| crystal | symmetry | system | method | remark | result |
|---|---|---|---|---|---|
| MoP | P-6m2 | Co migration by the vacancy mechanism, on P's site, paired with a vacancy of P | RPBE on r2SCAN geometries | - | magnetic moment of Co at the transition state 1.06 μB |
| interstitial O at the (112)[1-10] symmetric tilt grain boundary in C11b MoSi2 | - | one solute atom per 0.82 nm² | PBEsol | not checked against measurements | change in Griffith work of interfacial separation per solute atom (Rice-Wang, negative if embrittling), solute kept at the site where cleavage finds it -2.15 eV |
| reaction MoH(EtCp)2* → MoH(EtCp)* + (EtCp)* on Mo(110) | - | - | RPBE//rev-vdW-DF2 | this method puts whole depositions too far uphill | reaction energy with each species adsorbed separately -0.08 eV |
| gaseous W(CO)4(NCMe) | - | name: (acetonitrile)tetracarbonyltungsten | ωB97M-V//ωB97X-D3(BJ) | - | C 2p contribution to the orbital occupied by the extra electron at the optimized anion geometry 42 %; W 5d contribution to the orbital occupied by the extra electron at the optimized anion geometry 23 %; O 2p contribution to the orbital occupied by the extra electron at the optimized anion geometry 14 %; W 6s contribution to the orbital occupied by the extra electron at the optimized anion geometry 4 %; excess-electron MO fraction outside the free atoms' occupied AO shells (optimized anion) 10 %; root-mean-square orbital radius r_rms of the excess electron (relaxed anion) 2.3 Å |
| monoclinic zirconium(IV) oxide | P21/c, No. 14 | fluorine interstitial, overall spin moment 1 μB when the defect charge is 0, 0 μB when it is -1, metastable arrangement when it is -1 | DD-r2SCAN | such values missed their lab check | emission FWHM at 0 K for electron capture in charge state 0 0.66 eV |
| bare W(110) | - | dicarbonyl(methylcyclopentadienyl)(nitrosyl)molybdenum adsorbed on a full inhibitor layer of bis(dimethylamino)dimethylsilane (bound by SiMe2(NMe2)2 → SiC4H12N* + C2H6N*; 1.3 per nm²), less one molecule per cell,, 1.48 nm² cell, gas at 10 Pa | transition-state theory on r2SCAN+rVV10 | not checked against measurements; with estimated vibrations | log10 of the equilibrium fractional coverage of the molecular (non-dissociated) precursor state at 250 °C, ignoring its reactions 0.0 |
| bare (111)-oriented gold surface | - | ordered monolayer of the thiol C8H18S (R-SH → RS* + ½ H2, R = octyl) | r2SCAN+rVV10 on rev-vdW-DF2 geometries | this kind of calculation missed its lab check; without the metal adatoms that real thiolates bind; without the herringbone reconstruction | most favourable monolayer density in terms of energy per molecule (of 3.92, 4.58 and 5.49) 4.58 molecules/nm² |
| gas-phase dissociative electron attachment e⁻ + SiEtF2 → SiEtF⁻ + F | - | - | PBE0-D3(BJ)//ωB97X-D3(BJ) | not checked against measurements | thermodynamic threshold energy at 0 K 4.65 eV |